{"compound": "Ni7Fe2Y2La", "space_group": "#5", "method": "BEEF-vdW", "remark": "doubtful: it includes the strain energy of another functional's geometry", "enthalpy of mixing ΔH_mix from the R-3m end members LaY2Ni9 and LaY2Fe9 [meV atom⁻¹]": 12.10}